Simulation summary

r²SCAN+rVV10 gives BaCd2Sb2 (space group P-3m1) a ΔHf of -0.68 eV atom⁻¹.
DFT-r2SCAN gives C2HfZr3 (space group P-3m1) a ΔHf of -0.70 eV atom⁻¹.
DFT-r2SCAN predicts that B2Ir5Sc2Zn (space group P4/mbm) (spin polarization neglected) has a ΔHf of -0.85 eV atom⁻¹.
DFT-r2SCAN gives In2O7V2 (space group C2/m) a ΔHf of -2.27 eV atom⁻¹.
r²SCAN+rVV10 predicts that Cu2MgS2Se2Si (space group Pmn2_1) has a ΔHf of -0.74 eV atom⁻¹.
DFT-r2SCAN predicts that Ba2Cd2Cu2S5 (space group C2/m) has a ΔHf of -1.25 eV atom⁻¹.
r²SCAN+rVV10 gives cesium aluminate (space group Fd-3m) a ΔHf of -2.84 eV atom⁻¹.
r²SCAN+rVV10 gives AgCuGeHgS4 (space group I-4) a ΔHf of -0.33 eV atom⁻¹.
r²SCAN+rVV10 predicts that Cu3ScSe3 (space group R-3) has a ΔHf of -0.78 eV atom⁻¹.
r²SCAN+U gives MoNi16O48Sr15 (space group P1) a ΔHf of -1.81 eV atom⁻¹.
DFT-r2SCAN gives sodium tellurate (space group Pbcn) a ΔHf of -1.58 eV atom⁻¹. Experimentally, Na2TeO4 (phase not stated) has a formation enthalpy of -1270.7 kJ/mol, or -1.8814 eV/atom (298 K).
DFT-r2SCAN predicts that Co11Ga24Zn (space group I4/mmm) has a ΔHf of -0.16 eV atom⁻¹.
DFT-r2SCAN gives CuGa2Ir (space group Fm-3m) a ΔHf of -0.21 eV atom⁻¹.
DFT-r2SCAN gives Ag3Hf5N (space group P6_3/mcm) (spin polarization neglected) a ΔHf of -0.38 eV atom⁻¹.
DFT-r2SCAN gives Ho2PSe (space group Pmmn) a ΔHf of -2.02 eV atom⁻¹.
r²SCAN+U predicts that Ga2VO4 (space group Imma) has a ΔHf of -2.17 eV atom⁻¹.